Simulation summary

Within r²SCANh, ScGaO3 in P6_3/mmc, No. 194 is found to have a calculated band gap of 4.43 eV.

YScGaN3 in P3m1, No. 156 was studied in HSE06, where its calculated band gap equals 1.83 eV.

AlInN2 in P-4m2 was studied in PBE0, where its calculated band gap equals 2.81 eV. Experimentally, Al0.5In0.5N (alloy, wurtzite, P63mc) has an optical gap of 2.56 eV (film, sputtered on sapphire, degenerate n-type 10^20-10^21 cm-3, Burstein-Moss shifted).

Within HSE06@PBE, a two-dimensional structure of gallium(II) sulfide (+2.4% biaxial strain in its plane) is found to have a calculated band gap of 2.53 eV.

Within HSE06@PBE, a two-dimensional structure of Hf3Se5Te (+0.8% uniaxial strain along a shortest lattice vector) is found to have a calculated band gap of 1.21 eV.

B2S2Te in I4_1md, No. 109 (-1.2% uniaxial strain along [110]) was studied in HSE06, where its calculated band gap equals 2.65 eV.

Within PBEsol, In2GaAl3N6 in Cm, No. 8 (+2.4% uniaxial strain along [100], other dimensions held) is found to have a calculated band gap of 1.33 eV.

Within GLLB-SC, Mg2C in Fm-3m is found to have a calculated band gap of 1.93 eV.

HfTa4W2C7 in R3m (+1.5% biaxial strain in the (0001) plane) was studied in rev-vdW-DF2, where its calculated band gap equals 0.00 eV.

Within PBE+D3(BJ), zinc sulfide in F-43m, No. 216 (at 12 GPa) is found to have a calculated band gap of 2.75 eV. Measurements on ZnS (β, F-43m) at ambient pressure find a band gap of 3.54 eV (300 K).

Ba4Zr3SnO12 in P4/mmm, No. 123 (+1% biaxial strain in the (001) plane) was studied in PBE0@PBE, where its calculated band gap equals 5.13 eV.

Within GFN1-xTB (tight binding), ordered Sn0.125Ge0.125Si0.75 in R3m, No. 160 (+3.6% biaxial strain in the (0001) plane, other dimensions held) is found to have a calculated band gap of 0.22 eV.